Within HSE06 on r²SCAN geometries, an In atom (bonded to 6 O; 3.50 Å from the defect) at interstitial H (charge +1; as a hydroxyl; nearest metals In at 2.5 Å, Ga at 2.6 Å, Zn at 2.6 Å, In at 2.6 Å and In at 2.7 Å) in a-In–Ga–Zn–O with cation ratio In:Ga:Zn = 3:1:1 (remark: such values missed their lab check, which had only other elements; a learned potential made the glass) is found to have a ¹¹⁵In quadrupole coupling C_Q (eQV_zz/h) of 288 MHz.